First-principles data

formula; symmetry; functional; remark; result
La2PdAu2; C2/m, No. 12; DFT (r2SCAN); -; "bandwidth of hyperbolic dispersion 0.00 eV; avg. Im ε_inter for λ from 800 to 2500 nm 39"
Y5Pd2Au; I4/mcm, No. 140; DFT (r2SCAN); -; "Pd–Pd nearest-neighbor distance 2.90 Å; dNN(Y–Pd) 2.95 Å; dNN(Y–Au) 3.22 Å"
Cs2MnVBr6; Fm-3m, No. 225; r2SCAN+U+rVV10 shifted to the HSE06 gap; -; "long-wavelength index of refraction 1.88; clamped-ion dielectric permittivity ε(∞) 3.52; n at 589 nm 1.92; Abbe no. 29; photon energy hν at the 1 per micron onset of direct absorption 4.63 eV; calculated absorption onset relative to the band gap 1.56 eV"
Ti5CoRh4; P4/mmm, No. 123; DFT (r2SCAN); metallic, and in good metals electrons carry most of the heat; "B/G ratio 2.88; longitudinal sound velocity 5.76 km s⁻¹; transverse sound velocity 2.81 km s⁻¹; mean sound velocity vm 3.15 km s⁻¹; Debye temperature TD 385 K; minimum phonon thermal conductivity 1.1 W/(m K)"